Simulation summary

CsLiCdO₂ (space group P3m1, #156) by PBEsol (remark: without LO-TO splitting) => highest zone-center phonon frequency 488 cm⁻¹
nickel digermanide (space group Pnnm, #58) by HSE06 (remark: without LO-TO splitting) => highest zone-center phonon frequency 277 cm⁻¹